DFT results

With r2SCAN+rVV10, we obtain for orthorhombic zinc selenide in Pnnm a ρ of 5.31 g/cm³, a formation energy with respect to competing phases of 13 meV atom⁻¹ and a cohesive energy of the solid of 3.01 eV per atom. When ZnSe (F-43m) is measured, the cohesive energy is 124.5 kcal/mol. When ZnSe (sphalerite, F-43m) is measured, the density is 5.28 g/cm³. With r2SCAN, we obtain for the (010) surface of In2O3 in Pnma (remark: perhaps lowered by a distortion) a surface energy γ of 0.95 J/m^2.